DFT results

o-HfO₂ (Pca2₁, No. 29), Al_Hf-F_O associate, charge -1, spin 1/2, on the O site with 3 Hf at a mean 2.10 Å, about C1 symmetry, nucleus: Hf with 7 O at 2.05 to 2.28 Å, 3.24 Å from the atom with the most spin by r2SCAN on HSE06 geometries (remark: this charge is never the stable one; the electron may be partly the host's own) → net unpaired spin inside the atomic Voronoi polyhedron 0.212 electrons
4H-SiC, P_C-Oᵢ associate, 4H polytype, charge 0, spin 1/2, on the quasi-cubic site of C, about C1 symmetry, nucleus: Si with 4 C at 1.88 to 1.90 Å, 2.69 Å from the atom with the most spin by DD-PBE0 on HSE06 geometries (remark: this charge is never the stable one; probably depends on the cell's size; sensitive to the k-mesh) → net unpaired spin inside the atomic Voronoi polyhedron 0.045 electrons